Simulation summary

Task: estimate the r²SCAN + T-matrix result for In on C's site in 4H-SiC (P63mc) (4H polytype, hexagonal (h) C site, charge +1, 2 unpaired electrons) (remark: not checked against measurements; the defect's scattering is probably a little low; a weak resonance can come from the cell's size; leaves out scattering by the defect's spin or reorientation).
Answer: frequency of resonant phonon scattering 3.1 THz